First-principles data

Q: What does LDA give for a (100) slab of Ca₂CdSbBi (space group Cmc2₁) (9.3 Å thick)?
A: The ionization energy is 4.17 eV.

Task: estimate the rVV10 result for a nanosheet of HfSn₂S₆ (space group P-31m) (3-layer stack) (remark: doubtful: the cells may differ in a second way, such as a distortion that only some of them made, so their differences needn't come from the stated change).
Answer: ionization energy 6.68 eV

Task: estimate the optPBE-vdW result for the (010) surface of CsMgTlTe2 (space group C2/m) (9.4 Å film).
Answer: ionization energy 4.45 eV

Task: estimate the HISS result for a (11-20) slab of NiPtO₃ (space group R-3) (7.7 Å thick) (remark: not the ground state).
Answer: ionization energy 7.46 eV